DFT (LDA) gives Cd3GeTe4 in Pm-3m a formation energy per atom of -0.21 eV per atom.
vdW-DF-C09 gives GaVO4 in I41/amd a calculated electronic band gap of 3.11 eV.